Computed values

HSE06 run on K3ScP2 [Ibam] finished: calculated energy gap = 1.86 eV
r²SCAN run on PrMn4Al8 [I4/mmm] finished: intraband plasma frequency = 2.60 eV, RMS Fermi velocity = 3.59 ×10⁵ m/s, ρ·λ = 27.4 ×10⁻¹⁶ Ω m², smallest principal plasma frequency = 2.42 eV, largest principal value of ωp = 2.93 eV, ρ × λ (best axis) = 21.5 ×10⁻¹⁶ Ω m²
r2SCAN+rVV10 run on La4SnBiN [Cmcm] finished: magnetic moment on the tin atom = -0.04 μ_B
r2SCAN+rVV10 run on Cs3NpPu3Te8 [R-3m] finished: ⟨q_Bader⟩(Cs) = 0.77 e, ⟨q_Bader⟩(Np) = 1.72 e, ⟨q_Bader⟩(Pu) = 1.62 e, ⟨q_Bader⟩(Te) = -1.11 e